| Compound | Symmetry | Case | Method | Remark | Result |
|---|---|---|---|---|---|
| amorphous Al2O3 with 7.2×10¹⁴ OH/cm² | - | reaction EtOH → OEt* + H* (by O-H scission; EtOH = ethanol), A = 1.11 nm² per cell | HSE06-D3(BJ)//r2SCAN+rVV10 | r2SCAN+rVV10 missed its lab check on barriers; one patch of a glass that a learned potential made; the slab has a lower form | activation barrier from the adsorbed state 0.54 eV; E_TS relative to the separated reactants -0.55 eV |
| (3 OH + H2O)/GaN(0001) with one adsorbate atop every surface Ga | - | band of the torsion of OH2 bonded to Ga (mixed with the bend of OH bonded to Ga; the highest in wavenumber of 3 such; one mode per cell), in-plane cell area of 1.0 nm² | r2SCAN+rVV10 | the slab has an unscreened polarization field | weight of the assigned motion in the band 67 % |
| (10-11)-oriented, nitrogen-terminated epsilon-phase TaN with an atomic carbon overlayer | - | in-plane cell area 1.12 nm² | rev-vdW-DF2 | not checked against measurements; the surface itself rearranges | mean formation energy per adsorbate at 8.9 per nm², against CH4(g) and H2(g) 2.80 eV; mean formation energy per adsorbate at 9.8 per nm², against CH4(g) and H2(g) 2.84 eV; mean formation energy per adsorbate at 10.7 per nm², against CH4(g) and H2(g) 2.90 eV; mean formation energy per adsorbate at 11.6 per nm², against CH4(g) and H2(g) 3.06 eV |
| aqueous conversion of [PbF(H2O)3]⁺ (seesaw, singlet) to [PbF(H2O)5]⁺ (pentagonal pyramidal, singlet) | - | reaction balanced with liquid water | ωB97M-V/SMD//B3LYP-D4 with 12 explicit outer waters and a learned potential's vibrations | not checked against measurements; unsure by about 10 kJ/mol | standard free energy change ΔG° at 25 °C 24.0 kJ mol⁻¹ |
| the gas-phase reaction AsH2Me → AsH + CH4 | - | - | r2SCAN-D4//PBE0-D3(BJ) | not checked against measurements | ΔrH(298 K) 114.2 kJ mol⁻¹ |
| Si(100)-(2×1):H with one H per dimer atom | - | (1-ethyl-1,4-cyclohexadiene)(ethylbenzene)ruthenium adsorbed, A = 1.18 nm² per cell | transition-state theory on r2SCAN+rVV10 | not checked against measurements | base-10 logarithm of the rate constant for desorption of the intact molecule in s⁻¹ at 150 °C 11.9 |
| pseudomorphic platinum on gold (110) | - | - | r2SCAN+rVV10 | - | misfit strain ε_m of the film, referenced to its own fcc (110) (tensile positive) 4.5 % |
| AlCl3* → AlCl2* + Cl* on Ru(0001) | - | - | r2SCAN+rVV10//rev-vdW-DF2 | the same calculation in rev-vdW-DF2 missed its lab check; it probably has a faster way to split; no saddle, as the path falls straight to the products; the top lies below the separated reactants or products | barrier along the proposed path, relative to the adsorbed reactant -0.05 eV; E_max of the proposed path vs. gas-phase reactant -2.73 eV |
| Mo substituting for Al at the Σ3 (112)[1-10] symmetric tilt grain boundary in CsCl-type RuAl | - | substituting on the most compressed Al site, one solute atom per 0.87 nm² | r2SCAN meta-GGA | not checked against measurements; the host has moments that may be an artifact | E_seg relative to a substitutional site in bulk RuAl (negative if bound) 0.09 eV |
| unsupported 12-cation-layer Hf0.5Zr0.5O2 (001) slab cleaved from the monoclinic P21/c phase | - | clean surfaces, Hf and Zr occupying alternate lattice planes | r2SCAN+rVV10 | not checked against measurements | cation layer 7–8 spacing (numbering from the higher-E_vac side) 2.610 Å; cation layer 8–9 spacing (numbering from the higher-E_vac side) 2.614 Å; cation layer 9–10 spacing (numbering from the higher-E_vac side) 2.621 Å; cation layer 10–11 spacing (numbering from the higher-E_vac side) 2.633 Å; cation layer 11–12 spacing (numbering from the higher-E_vac side) 2.642 Å |
| In-Ga-Zn oxide (amorphous, 2:3:1 metal atomic ratio) | - | In atom (neighbours O at 2.11, 2.11, 2.14, 2.17 and 2.19 Å; nearest metal Zn at 2.88 Å; 4.65 Å from the defect) at an O vacancy (charge +1; the missing O was bonded to 2 In and 1 Ga; nearest metals In at 2.3 Å, In at 2.4 Å, Ga at 2.9 Å, In at 3.0 Å and Zn at 3.4 Å) | LAK on r2SCAN geometries | a learned potential made the glass; it may ionize in a larger cell; this form is never the stable one in HSE06 | s-projected atomic spin population (PAW sphere) 0.007 electrons; p-orbital spin population in the atom's PAW sphere -0.001 electrons; d-orbital spin population in the atom's PAW sphere 0.000 electrons |
| the gas-phase reaction Rh(acnac)3 + H2 → RhH(acnac)2 + Hacnac | - | acnac: 4-methylamino-3-penten-2-onato | transition-state theory on r2SCAN-D4//PBE0-D3(BJ) | not checked against measurements; oxidative addition wasn't searched | log10 of the rate per molecule in s⁻¹ at a co-reactant partial pressure of 100 Pa and 200 °C -14.9; log10 of the rate per molecule in s⁻¹ at a co-reactant partial pressure of 100 Pa and 300 °C -11.5; log10 of the rate per molecule in s⁻¹ at a co-reactant partial pressure of 100 Pa and 400 °C -9.0 |
| RuSi | Pm-3m, no. 221 | point defect Ge_Si | r2SCAN meta-GGA | not checked against measurements | defect formation energy relative to the lowest-energy Ge site at the Ru-rich limit where a native defect becomes spontaneous 0.00 eV; defect formation energy relative to the lowest-energy Ge site at the Si-rich limit where a native defect becomes spontaneous 0.00 eV; defect formation energy relative to the lowest-energy Ge site, with chemical potentials halfway between their extremes 0.00 eV |
| amorphous InGaZnO4 of low density (4.75 g/cm³) | - | Ga atom (neighbours O at 1.81, 1.84 and 1.85 Å; H at 1.82 Å; nearest metal Zn at 3.17 Å; 1.82 Å from the defect) with the most spin in its sphere at an O vacancy holding two H (charge +1; as H2; the missing O was bonded to 2 In, 1 Ga and 1 Zn; nearest metals Zn at 2.2 Å, Ga at 2.3 Å, In at 2.6 Å, In at 2.6 Å and Ga at 3.2 Å) | HSE06 on r2SCAN geometries | a learned potential made the glass; this form is never the stable one in HSE06 | s-projected atomic spin population (PAW sphere) 0.077 electrons; p-orbital spin population in the atom's PAW sphere 0.107 electrons; d-orbital spin population in the atom's PAW sphere 0.012 electrons |
| reaction Ir(EtCp)(CO)2(g) + 1/2 O3(g) → Ir(s) + cyclo[C(CHCH3)CHCHCHCH](g) + 2 CO(g) + 1/2 O2(g) + 1/2 H2O(g) | - | - | ωB97M-V with measured sublimation enthalpies | this method missed its lab check | change in enthalpy on reaction, ΔH, at 298 K -0.28 eV |
| amorphous silicon oxycarbide with 9% C and no H (modelled as Si42C10O64) | - | reaction Si-O + H2O → Si-OH + H-O of one molecule with one Si-O bond, at one 1.68 Å bond picked for a low transition state and for a low product, with the attacked Si bonded to 3 O and 1 C, and the leaving O to 2 Si at an angle of 125° to the bond, with the molecule beside it, before it reacts | r2SCAN+rVV10 | the glass is a bond-switching model | d(Si–O) between the attacked and leaving atoms 1.70 Å; interatomic distance from the attacked Si center to the O of the reacting molecule 3.42 Å; separation between the incoming molecule's O and the transferred H 0.97 Å; separation between the departing oxygen and the hydrogen being transferred 3.70 Å |
| gaseous SiF2Br2⁺ | - | doublet, cation of: dibromodifluorosilane | ωB97X-D3(BJ) | - | silicon–fluorine distance (centre to ligand) 1.547 Å; silicon–bromine distance (centre to ligand) 2.204 Å; angle Br-Si-Br 84 °; Br–Si–F valence angle 114 °; angle F-Si-F 114 ° |
| gaseous acetylacetone (enol) (Hacac) | - | C atom (bonded to O and 2 C; C-O 1.25 Å, C-C 1.43 to 1.50 Å), isolated molecule | RPBE ΔSCF on r2SCAN+rVV10 geometries | - | C 1s core ionization energy (vacuum-level reference, calibrated using one measured peak) 292.62 eV; C 1s BE shift from C with 4 bonded H neighbors in CH4 vapor 1.78 eV |
| wurtzite AlN with In on 33.3% of the cation sites | - | (0001) film at 0% biaxial strain, one quasi-random Al32In16N48 cell | r2SCAN+rVV10 | not checked against measurements | unit-cell dimension a 3.242 Å; c lattice parameter 5.225 Å |
| amorphous HfO2 with 6.7×10¹⁴ OH/cm² | - | reaction C4H12NOSi* + H2 → C4H13NOSi + H* at a full inhibitor layer of bis(dimethylamino)dimethylsilane (bound by SiMe2(NMe2)2 + H* → SiC4H12N* + C2H7N; 1.7 per nm²), A = 1.19 nm² per cell | r2SCAN+rVV10 | this method missed its lab check on layers' densities and losses; one patch of a glass that a learned potential made | activation barrier from the adsorbed state 1.45 eV; E_TS relative to the separated reactants 1.40 eV; reaction energy with the products still adsorbed, referenced to the separated reactants 0.89 eV; ΔE_r for non-interacting reactants going to non-interacting products 2.49 eV; by-product desorption energy 1.61 eV |
| EtOH adsorbed on 4H-SiC(0001), with one OH on each top Si atom | - | non-dissociative adsorption, θ = 1.02 nm⁻² | r2SCAN+rVV10 | an idealized termination | substrate deformation energy E_def,sub 0.25 eV; adsorbate strain energy (distortion/interaction analysis) 0.02 eV; interaction energy of the strained adsorbate and surface in the distortion/interaction analysis -0.84 eV; nonlocal vdW term of the adsorption energy -0.20 eV |
| gaseous SiH3Br⁺ | - | doublet, cation of: bromosilane | ωB97X-D3(BJ) | - | zero-point energy 0.671 eV; lowest harmonic vibrational frequency 250 cm^-1; highest ν_harm 2356 cm^-1 |
| reaction AlH2(acac)* → AlH2* + acac* on Al-terminated θ-CuAl2(001) | - | acac: acetylacetonate | harmonic transition-state theory on rev-vdW-DF2 | this method missed its lab check on barriers; the surface itself rearranges; DFT didn't follow the whole path | log10 k_fwd (s⁻¹) at 200 °C 2.9; log10 k_fwd (s⁻¹) at 300 °C 4.7; log10 k_fwd (s⁻¹) at 400 °C 6.0; common logarithm of the rate constant of the back reaction in s⁻¹ per site, at 300 °C and unit coverages 6.2 |
| AlCu | C2/m, no. 12 | point defect H_i, beta = 125° | r2SCAN + defect scattering theory | not checked against measurements | direction-averaged residual resistivity per atomic percent in the dilute limit 2.17 μΩ cm per at.%; Δρ_0,a/c in the dilute limit 2.81 μΩ cm per at.%; Δρ_0,b/c in the dilute limit 1.57 μΩ cm per at.%; specific residual resistivity along the c axis (dilute limit) 2.38 μΩ cm per at.% |
| CHCHC(CHC)CHC* → CCHCCHC* + C2H2* on Ni(111) | - | - | harmonic transition-state theory on rev-vdW-DF2 | this method missed its lab check on barriers | log10 k_fwd (s⁻¹) at 200 °C 4.0; log10 k_fwd (s⁻¹) at 300 °C 5.6; log10 k_fwd (s⁻¹) at 400 °C 6.8; common logarithm of the rate constant of the back reaction in s⁻¹ per site, at 300 °C and unit coverages 4.1 |
| the aqueous oxidation of the Si-C bond of Si(OSiH3)3-CH3 (a cluster model of a low-k organosilicate) by H2O2 with F⁻ | - | 3 further explicit waters, etchant at 1 mol/L, its parts already together, multistep oxidation | ωB97M-V/SMD//B3LYP-D4 | this method missed its lab check | gas-phase electronic contribution to the activation free energy at 25 °C 31.8 kJ mol⁻¹; implicit-solvent correction to the activation free energy at 25 °C 65.0 kJ mol⁻¹; vibrational zero-point term in the activation Gibbs energy at T = 25 °C 1.0 kJ mol⁻¹; thermal enthalpy component of the free energy barrier at 25 °C -2.4 kJ mol⁻¹; contribution of the entropy of activation to ΔG‡ at 25 °C (−TΔS‡) 62.4 kJ mol⁻¹ |
| aqueous [Ni(OH)(H2O)5]²⁺ | - | octahedral, quartet | ωB97M-V/SMD//B3LYP-D4 with no outer waters | a ligand is largely a radical, so the oxidation state is only formal | Ni-OH bond order (Wiberg) 0.40; minimum nickel–water Wiberg bond index 0.17; maximum Ni–OH₂ Wiberg bond index 0.18 |
| clean (100) surface of TiN | - | MoCl5 adsorbed on a full inhibitor layer of hexafluoroacetylacetone (enol) (bound by Hhfac → C5HO2F6* + ½ H2; 2.8 per nm²), less one molecule per cell,, A = 1.78 nm², P = 10 Pa | transition-state theory on r2SCAN+rVV10 | not checked against measurements; its electronic state is in doubt; with estimated vibrations | log10 θ_eq of the intact molecule at 400 °C, neglecting reactions 0.0 |
| sphalerite ZnTe | - | point defect Mg_i | DD-RSH-CAM | a lower state may be missing; a further charge may be stable; this method missed its lab check | max. stable charge state q 2 e |
| isolated Cu adatom on Ta(110) with 25% Al in the top layer | - | - | transition-state theory on r2SCAN+rVV10 | not checked against measurements; the added element's arrangement is assumed | hopping rate per path in the easiest direction at 25 °C 1700 s⁻¹; hopping rate per path in the easiest direction at 100 °C 110000 s⁻¹; hopping rate per path in the easiest direction at 250 °C 1.3e+07 s⁻¹; hopping rate per path in the easiest direction at 400 °C 1.8e+08 s⁻¹ |
| the reaction MoCl5* → MoCl4* + Cl* on Mo(110) precovered with 10.7 Si per nm² | - | 1.12 nm² cell | RPBE//rev-vdW-DF2 | an adsorbed state may be short-lived; it may split as it lands; no saddle, as the path falls straight to the products | barrier along the proposed path, relative to the adsorbed reactant 0.12 eV |
| alpha-Ge | - | point defect Rh_Ge, charge state -1 | HSE06 hybrid DFT | rough, as its electronic state depends on the k-points; rough, as an atom is too loosely held to be harmonic; the force constants are rough | on-site IFC of Rh (softest axis) 12.9 eV/Å²; Rh self-force constant in the principal direction of intermediate stiffness 13.0 eV/Å²; on-site spring constant k_max of rhodium in the direction of greatest stiffness 18.8 eV/Å² |